DFT results

1. amorphous phase of In-Ga-Zn-O with 2:1:1 cation stoichiometry, O atom (of a hydroxyl; neighbours Zn at 2.06 Å (which has 4 O), In at 2.23 Å (5 O), In at 2.42 Å (6 O); H at 0.978 Å; 0.98 Å from the defect) at interstitial H (charge +1; as a hydroxyl; nearest metals Zn at 2.5 Å, In at 2.7 Å, In at 2.8 Å, In at 3.2 Å and In at 3.2 Å): LAK ΔSCF on r2SCAN geometries (remark: a learned potential made the glass; without the cell's charged background, about 0.2 eV higher per unit of positive charge) O 1s XPS binding energy shift vs. the mean over O atoms in the defect-free film 1.71 eV
2. low-density a-InGaZnO4 (ρ = 5.24 g/cm³), O atom (bonded to 2 In and 2 Zn; 3.51 Å from the defect) at interstitial H (charge -1; as a hydroxyl; nearest metals In at 2.6 Å, Zn at 2.6 Å, Ga at 3.0 Å, Ga at 3.0 Å and Ga at 3.1 Å): r2SCAN (remark: such values missed their lab check; a learned potential made the glass; metals trap two of the electrons, and in HSE06 such forms are almost never as stable as charge +1) ¹⁷O quadrupole coupling constant (C_Q) -1.78 MHz, electric field gradient asymmetry parameter 0.86
3. W-substituted InGaZnO4 (R3m, 25% of the Ga sublattice, 3.1×10²¹ cm⁻³), Ga/Zn layer-ordered crystal, periodic neutral dopants on Cs sites, pristine r2SCAN cell, no SOC: LAK on r2SCAN geometries (remark: not checked against measurements; another form is close in energy, and other methods may prefer it; its carriers are neither clearly free nor bound) mean energy of the lowest majority-spin W d level in the conduction band (above the valence band edge) 2.37 eV, bottom of the lowest majority-spin W d level in the conduction band (above the valence band edge) 2.00 eV, top of the lowest majority-spin W d level in the conduction band (above the valence band edge) 2.50 eV, occupancy of the lowest majority-spin W d level in the conduction band 100 %, share on W of the lowest majority-spin W d level in the conduction band 69 %
4. Mo_Cu substitutional defect in amorphous Cu50Ta50, averaged over sites: RPBE on r2SCAN geometries (remark: not checked against measurements; a learned potential made the glass; some hops differ from the host atom's; only 2 sites gave a value; sites were chosen for an easy hop of the host's atom) defect-pair binding energy with a neighbouring V_Cu (positive: attractive, negative: repulsive) 0.34 eV
5. reaction Al(EtCp)I* → Al(EtCp)* + I* on Al/Ir-terminated IrAl(110): r2SCAN+rVV10//rev-vdW-DF2 (remark: this method puts whole depositions too far uphill) reaction energy for separately adsorbed reactants and products -0.10 eV
6. self-standing CeO2(110) film of 8 cationic layers derived from the bulk Fm-3m fluorite structure, 4 H2O adsorbed on each surface per 42 Å² cell: one-shot HSE06 on r2SCAN+rVV10 orbitals and geometries (remark: not checked against measurements; sensitive to the arrangement of H; the k-mesh can miss a band edge) two-surface average ionization energy (IE) 7.20 eV
7. a-HfO2 (6.7 OH/nm²), dichlorobis(cyclopentadienyl)hafnium adsorbed on a full inhibitor layer of aniline (bound by aniline + OH* → C6H6N* + H2O; 4.2 per nm²), less one molecule per cell,, lateral cell area: 1.19 nm²: ωB97M-V//r2SCAN+rVV10 (remark: not checked against measurements; one patch of a glass that a learned potential made) adsorption energy for molecular (undissociated) adsorption, negative if favorable -1.09 eV
8. monolayer H-WSTe (S–W–Te, S side down) stacked on monolayer MoSe2 in the AbA CbC configuration, registry given bottom first, anions in caps, strained to a shared lattice constant a: HSE06 on r2SCAN+rVV10 geometries (remark: not checked against measurements) computed band gap 1.15 eV
9. wurtzite AlN with Be on 25% of the cation sites and Si on 25% of the cation sites, stress-free, one quasi-random Al24Be12Si12N48 cell, single domain: HSE06 (remark: not checked against measurements) elastic constant C11 411 GPa, elastic constant C12 125 GPa, elastic constant C13 104 GPa, elastic constant C33 410 GPa, elastic constant C44 130 GPa
10. Ru2Si [Pnma, orthorhombic], ruthenium vacancy defect, Ru (4c), 1NN: Si, 2.45 Å: RPBE + defect scattering theory (remark: not checked against measurements) Tr(Δρ0)/(3c) (c → 0) 33.5 μΩ cm per at.%
11. O vacancy with added NH near the interface of amorphous Al2O3 on amorphous InGaZnO4, in the amorphous InGaZnO4, 0.2 Å away from interface 1: r2SCAN (remark: one site in one model; not checked against measurements) NH binding energy (positive = bound) vs. the free radical, charge state +1 before and after 3.50 eV, NH binding energy (positive = bound) vs. the free radical, charge state 0 before and after 4.50 eV
12. methyl-terminated amorphous SiO2 with residual OH (2.8 Si-CH3 and 1.4 OH per nm²), a model of SiOCH, reaction O-H* + RuCpEt(CO)2 → O-RuEt(CO)2* + CpH (RuCpEt(CO)2 = dicarbonyl(cyclopentadienyl)(ethyl)ruthenium) at a full inhibitor layer of bis(dimethylamino)dimethylsilane (bound by SiMe2(NMe2)2 + H* → SiC4H12N* + C2H7N; 0.7 per nm²), 1.45 nm² surface unit cell, gas-phase pressure of 10 Pa: transition-state theory on r2SCAN+rVV10 (remark: not checked against measurements; one patch of a glass that a learned potential made; the slab may have a lower form; with estimated vibrations) activation energy for reaction out of the adsorbed state from the Arrhenius equation at 250 °C 1.67 eV, log10(A / s⁻¹) for the reaction from the adsorbed state at 250 °C 12.4, base-10 logarithm of the unimolecular rate constant from the adsorbed state in s⁻¹ at 250 °C -3.7, log10 of the rate constant of the reverse reaction in s⁻¹ at 250 °C 11.0, Arrhenius-form activation energy for release of the gaseous product from the surface at 250 °C 0.82 eV, lg(A/s⁻¹), desorption of the gaseous product, T = 250 °C 17.5
13. amorphous-phase Zr2Al2O7, reaction Al-O + H2O → Al-OH + H-O of one molecule with one Al-O bond, attack at Al with 5 O nearest neighbors, breaking a typical 1.82 Å bond to O, which has 1 Al and 2 Zr neighbors and bond angles of 108° and 136° with that bond: r2SCAN+rVV10 (remark: a learned potential made the glass; other bonds change too; the attacked bond doesn't fully break; a higher saddle may lie on the way) ZPE(TS) − ZPE(free gas) − ZPE(empty glass) 0.00 eV
14. H + Ir system (two neutral atoms in free space), lowest potential curve found, separated-atom asymptote set to zero: scalar-relativistic r2SCAN (remark: not checked against measurements) interaction energy at a separation of 0.07 Å 8347.0 eV, interaction energy at a separation of 0.1 Å 4750.6 eV, interaction energy at a separation of 0.125 Å 3248.3 eV, interaction energy at a separation of 0.15 Å 2321.4 eV, interaction energy at a separation of 0.2 Å 1287.7 eV, interaction energy at a separation of 0.25 Å 783.3 eV
15. non-crystalline Si3N4 with 4.3 surface NH2 and 4.3 surface NH per square nanometer, reaction [C5HF6O2]* + HfCp(NMe2)3 → NMe2* + [C5HF6O2]Hf(C5H5)(NMe2)2 (HfCp(NMe2)3 = (cyclopentadienyl)tris(dimethylamido)hafnium) at a full inhibitor layer of hexafluoroacetylacetone (enol) (bound by Hhfac + NH2* → C5HO2F6* + NH3; 1.7 per nm²), less one molecule per cell,, 1.16 nm² surface unit cell, gas-phase pressure of 10 Pa: transition-state theory on r2SCAN+rVV10 (remark: not checked against measurements; a higher saddle may lie on the way; from a constrained structure, not a true saddle; its edge-sharing tetrahedra may be unusually reactive; one patch of a glass that a learned potential made; other bonds change too; the slab has a lower form; with estimated vibrations) log10(A / s⁻¹) for the reaction from the adsorbed state at 250 °C 11.1, base-10 logarithm of the unimolecular rate constant from the adsorbed state in s⁻¹ at 250 °C -10.4
16. gaseous HfCl4(NCMe)⁺, doublet, cation of: (acetonitrile)tetrachlorohafnium: ωB97X-D3(BJ) q_Hirshfeld(Hf) 0.70 e, minimum Hirshfeld atomic charge q(Cl) -0.10 e, Hirshfeld charge of the most positive chlorine atom 0.07 e, Hirshfeld charge on the acetonitrile ligand 0.39 e, Hirshfeld spin population on the Hf atom 0.01, minimum Hirshfeld spin population on any Cl atom 0.00
17. AlMe3 adsorbed on GaN(0001), with H on three in four of the top Ga atoms, 0.95 intact molecules per nm²: HSE06-D3//r2SCAN+rVV10 (remark: not checked against measurements; the slab has an unscreened polarization field; a bond of the surface opens) energy of adsorption from one-half of an isolated hexamethyldialuminum molecule -1.33 eV
18. gas-phase dissociative ionization e⁻ + RuCpCl(CO) → RuCp(CO)⁺ + Cl + 2 e⁻: ωB97M-V//ωB97X-D3(BJ) (remark: not checked against measurements) thermochemical onset at 0 K 10.44 eV
19. gas-phase dissociation C2F5CH=CH2 → C2F5 + C2H3, parent molecule: 3,3,4,4,4-pentafluoro-1-butene: B2GP-PLYP-D3(BJ)//ωB97X-D3(BJ) (remark: not checked against measurements) bond dissociation energy at 0 K 4.48 eV
20. Σ5 (310)[001] symmetric tilt GB in CsCl-type NiAl with Sn on Al sites, solute coverage of 1.29 nm⁻²: LAK + Landauer transport (remark: the same calculation in r2SCAN missed its lab check on pure metals' clean boundaries; may not be converged) increase in resistance-area product over the clean boundary 0.044 fΩ m², areal resistance 0.639 fΩ m², electron reflection coefficient R (mean) 38.9 %, G/A (Landauer) 0.6093 ×10¹⁵ S/m²
21. wurtzite-type AlN with magnesium substituted on 8.33% and tantalum on 4.17% of the cation sites, zero stress, one Al42Mg4Ta2N48 special quasirandom structure (SQS): HSE06 (remark: not checked against measurements) unit-cell edge length a 3.143 Å, lattice constant c 4.995 Å
22. TiSi2 [Fddd], free-standing 1 nm diameter [001] nanowire, with a the shortest axis and c the longest, 48 atoms per repeat, as Ti16Si32: r2SCAN (remark: partly reconstructed from the ideal cut; magnetic here, unlike the bulk, perhaps spuriously) average bond length change upon relaxation from the ideal cut 1.0 %, greatest width of the nanowire between atomic centres 9.4 Å
23. the gas-phase dissociative electron attachment e⁻ + OsO2Cl2 → OsO2Cl + Cl⁻: ωB97M-V//ωB97X-D3(BJ) (remark: not checked against measurements) thermochemical onset at 0 K -1.14 eV
24. Ge-terminated Si(001)-(2×1), clean apart from the reaction site, with Ge as the top atomic layer, reaction GeH2* → GeH* + H* (decomposition of an adsorbed fragment; the group's H moves to a surface Ge atom that is two bonds from its site) bridging the two atoms of one dimer (Ge and Ge), 2.36 nm² slab cell: rev-vdW-DF2//r2SCAN+rVV10 (remark: r2SCAN+rVV10 missed its lab check on barriers; a lower path may exist; a state with two lone dangling bonds may have a lower, spin-polarized form) Ea 0.84 eV, reverse activation energy 0.89 eV
25. the aqueous cleavage of the Ge-H bond of GeH3-H by OH⁻, 3 further explicit waters, etchant at 1 mol/L, associative path: DLPNO-CCSD(T)/CBS//B3LYP-D4 plus ωB97M-V/SMD solvation (remark: this method missed its lab check; in ωB97M-V/SMD it lies below a neighboring minimum, so is no barrier from that side) Gibbs free energy change at 25 °C from the separated reactants to transition state 1 (Ge-O bond-forming step) 111.2 kJ/mol
26. CHNC adsorbed on Co/Si-terminated CoSi(100): rev-vdW-DF2 Bader net charge Q_ads -1.09 e, adsorption-induced work function change at a coverage of one adsorbate per 1.17 nm² 0.12 eV, highest-frequency harmonic mode of the adsorbate 2986 cm-1
27. otherwise clean Si(001)-(2×1) with one subsurface Sn atom directly below the reaction site, reaction H* + H* → H2(g) (recombinative desorption) at neighbouring atoms of two dimers in one row (Si-H and Si-H), 2.36 nm² slab cell: transition-state theory on rev-vdW-DF2//r2SCAN+rVV10 (remark: r2SCAN+rVV10 missed its lab check on barriers) log₁₀ of the first-order rate constant for barrier crossing at 400 °C, in s⁻¹ 1.9, log₁₀ of the first-order rate constant for barrier crossing at 600 °C, in s⁻¹ 4.6, log₁₀ of the first-order rate constant for barrier crossing at 800 °C, in s⁻¹ 6.2, log₁₀ of the first-order rate constant for barrier crossing at 1000 °C, in s⁻¹ 7.4
28. clean silicon (001) surface with a 2×1 reconstruction, neutral Bi atom on Si's site, 2.36 nm² slab cell: HSE06-D3(BJ)//r2SCAN+rVV10 (remark: r2SCAN+rVV10 missed its lab check; its electronic state is in doubt) segregation energy to the 6th atomic layer from the 9th (negative = energetically favored) -0.15 eV
29. single Cu adatom on Cu(111) at an O coverage of 0.25 ML: r2SCAN+rVV10 (remark: this method missed its lab check on metal adatoms; the added element's arrangement is assumed) Ead, free-atom reference (negative for exothermic adsorption) -3.684 eV
30. MoSi2 [I4/mmm], Au migration by the vacancy mechanism, on Si's site, paired with a vacancy of Si: r2SCAN q_Bader(Au) at the transition state -1.02 e, transition-state gold magnetic moment 0.0 μ_B, defect relaxation volume in the saddle-point configuration 7.5 Å3, shortest Au–Si separation in the transition-state geometry 2.50 Å, shortest Au–Mo separation in the transition-state geometry 2.70 Å
31. amorphous phase of In-Ga-Zn-O with 4:2:3 cation stoichiometry, Zn atom (bonded to 4 O; 2.71 Å from the defect) at an O vacancy holding one H (charge +1; as H on metal; the missing O was bonded to 2 In and 2 Ga; nearest metals Ga at 1.8 Å, Ga at 2.1 Å, In at 2.5 Å, In at 2.5 Å and Zn at 3.2 Å): LAK on r2SCAN geometries (remark: such values missed their lab check; a learned potential made the glass; the sign means little, as η is near 1) ⁶⁷Zn quadrupole coupling C_Q (eQV_zz/h) 22.2 MHz
32. bare Au(111), ordered monolayer of the thiol C12H26S (R-SH → RS* + ½ H2, R = dodecyl), 3.92 molecules per nm², 2 per cell: rev-vdW-DF2 (remark: not checked against measurements; without the herringbone reconstruction) bare-surface work function Φ0 5.49 eV